Simulation summary

Crystal; Symmetry; Theory; Isotropic aggregate VP [km/s]; Polycrystalline shear wave velocity [km/s]; Elastic Debye temperature θD [K]
As1 La4; No. 221; SevenNet-0 (machine-learned potential); 3.139; 1.370; 134.0
Ba2GaBiO6; Fm-3m; MACE-MPA-0+D3(BJ) (machine-learned potential); 5.230; 2.886; 394.3
ZrRuRhGa; F-43m; SevenNet-l3i5 (machine-learned potential); 5.095; 1.921; 258.2
Mn2CoB2; Cmmm; GGA-PBEsol; 7.751; 4.602; 740.3